PET-MAD-S 1.6 (machine-learned potential) predicts that orthorhombic Ti2CSi [Imm2, no. 44] has a G_VRH of 109.8 GPa, an E_VRH of 274.2 GPa, a polycrystalline Poisson's ratio ν (Hill average) of 0.248, a polycrystalline longitudinal sound velocity of 8.418 km s⁻¹, a transverse wave speed c_T in a polycrystalline solid of 4.872 km s⁻¹ and a Debye temperature from elastic constants of 699.6 K.

LDA gives monoclinic Y6C3Se2S [C2/m, no. 12] (+1.5% (001) biaxial strain) a density of electronic states g(E) within roughly 0.4 eV on either side of the Fermi level of 0.155 states/eV per atom.

PBEsol gives cubic Ba3AlO [Pm-3m, no. 221] a Drude ħω_p (rms average over x, y and z) of 3.339 eV, a bulk resistivity × MFP, directional mean of 15.64 10⁻¹⁶ Ω m², a polycrystalline Poisson's ratio ν (Hill average) of 0.289, a polycrystalline longitudinal sound velocity of 3.556 km s⁻¹, a transverse wave speed c_T in a polycrystalline solid of 1.936 km s⁻¹ and a Debye temperature from elastic constants of 204.3 K.

LDA predicts that cubic niobium-three-tin (ε_[001] = +1.6%, uniaxial) has a density of electronic states g(E) within roughly 0.2 eV on either side of the Fermi level of 1.336 states/eV per atom.

SevenNet-0 (machine-learned potential) predicts that AlNbO4 [Pnc2] (+2.4% uniaxial strain along [100], other dimensions held) (remark: without LO-TO splitting) has a highest phonon wavenumber at q = 0 (without LO–TO splitting) of 807 cm^-1.

r2SCAN+rVV10 predicts that ZnSeO4 [I41/a] (on the lattice of ZnMoO4) has an average nearest-neighbor distance of 1.751 angstrom and an average nearest-neighbor distance at the 4-coordinate Se site of 1.669 angstrom.

HSE06 predicts that tetragonal Ba2TaSnO6 [P4/mmm, no. 123] (ε_[110] = -1.5%, uniaxial) has a lowest optical phonon frequency at Γ (imaginary shown as negative) of 75.07 cm^-1.

PBEsol gives Rb4SSe [P4/mmm] (-1% biaxial strain in the (001) plane) a total energy per atom referenced to zero strain of 0.855 meV atom⁻¹ and an avg. in-plane stress (+ = tension) of -0.325 GPa.